Computed values

When ScTiP2 in R-3m (under 10 GPa) is calculated with r²SCAN, the lattice constant a is 3.534 Å, the c-axis length is 17.51 Å, the density is 4.072 g/cm³, the ⟨d_NN⟩ is 2.486 Å, the min. Sc–1NN distance is 2.556 Å and the largest Sc–ligand distance in the first coordination shell is 2.556 Å. We ran PBEsol+SOC on W3MoC2Si2 in P3m1 (remark: doubtful: it includes the strain energy of another functional's geometry) and found that its ΔH_f is -0.02 eV/atom. We ran HSE06 on In3Ga2Al2As7 in I-4m2 and found that its lowest zone-center optical phonon frequency (negative if imaginary) is 41.73 cm^-1. We ran rMS-RPBEl on Si5C3 in R3m (uniaxial strain ∥ [0001]: -1%) and found that its density of electronic states g(E) within roughly 0.2 eV on either side of the Fermi level is 0.150 states/eV per atom. When RbCaH2F in P4/mmm (+1.6% [100] uniaxial strain, lateral dimensions fixed) is calculated with r²SCAN (remark: without LO-TO splitting), the highest optical phonon frequency at Γ is 1146 cm^-1. When Y3PdZn2 in P-3m1 is calculated with PET-OMAD-S (machine-learned potential) (remark: without LO-TO splitting), the highest optical phonon frequency at Γ is 168 cm^-1. When Ta2CoAl3 in R-3m (at 2.5 GPa) is calculated with PBEsol, the density of electronic states g(E) within roughly 0.2 eV on either side of the Fermi level is 0.776 states/eV per atom, the directionally averaged bare plasma frequency is 3.635 eV, the intraband plasma frequency ω_p (E ∥ ab) is 3.575 eV, the direction-averaged ρλ is 12.42 10⁻¹⁶ Ω m², the ρλ perpendicular to the c-axis is 13.15 10⁻¹⁶ Ω m² and the ρ_0 × λ (∥ c) is 11.18 10⁻¹⁶ Ω m². We ran AM05 on ScAsTe in P4/nmm and found that its cell volume per atom is 21.4 A^3/atom. When In5P2As2Sb in Cm (uniaxial strain ∥ [100]: -0.8%) is calculated with r²SCAN, the lattice constant a is 14.23 Å, the b is 4.330 Å, the c-axis length is 10.58 Å, the density is 5.301 g/cm³, the ⟨d_NN⟩ is 2.599 Å and the min. P–1NN distance is 2.551 Å. When Al4P3Sb in P3m1 is calculated with MACE-MPA-0 (machine-learned potential), the cell volume per atom is 22.7 A^3/atom. When BaPtAs2 in Cmcm is calculated with PBEsol, the density of electronic states g(E) within roughly 0.2 eV on either side of the Fermi level is 0.340 states/eV per atom. We ran PBEsol+DMFT on PtRhCu10 in C2/m and found that its calculated bandgap energy is 0.00 eV. We ran PBEsol on GaAl2P3 in C222 and found that its cell volume per atom is 20.4 A^3/atom. We ran HSE06 on Nb4Mn in I4/m ((001) biaxial strain, ε = +1%) and found that its cell volume per atom is 16.6 A^3/atom. When CaZrP2 in R-3m is calculated with PBEsol, the ΔH_f is -1.32 eV/atom. We ran HSE06+D3 on ScFBrI in R3m and found that its lattice constant a is 3.826 Å, its c-axis length is 22.52 Å, its density is 4.724 g/cm³ and its ⟨d_NN⟩ is 2.584 Å. We ran PET-MAD-S 1.6+D3(BJ) (machine-learned potential) on SrCu2Te2 in I4/mmm (+2.4% [100] uniaxial strain, lateral dimensions fixed) and found that its strain energy per atom is 4.526 meV/atom and its uniaxial stress (+ tensile, − compressive) is 2.477 GPa. We ran r2SCAN+rVV10 on TiSnS4 in P3m1 ((0001) biaxial strain, ε = -2%) and found that its cell volume per atom is 20.9 A^3/atom. We ran SG4 on Zn2SeTe in P3m1 and found that its incompressibility is 56 GPa. When CsKOsO4 in I-4 is calculated with HSE06, the ΔH_f is -1.33 eV/atom. When Ca2HgNAs in P4/mmm is calculated with PBEsol, the density of electronic states g(E) within roughly 0.2 eV on either side of the Fermi level is 0.236 states/eV per atom, the G_H is 40.71 GPa, the E_VRH is 102.6 GPa, the C11 is 134.6 GPa, the C12 is 26.48 GPa and the C13 is 46.22 GPa. When CuAl2Se4 in I-42m is calculated with PET-OMAD-S (machine-learned potential), the C44 is 18.16 GPa and the Poisson's ratio (Hill) is 0.339. When In4P3As in P3m1 is calculated with PBEsol (remark: without LO-TO splitting), the highest optical phonon frequency at Γ is 326 cm^-1. When MgBe2ZnS4 in P-42m is calculated with PBEsol, the cell volume per atom is 17.3 A^3/atom.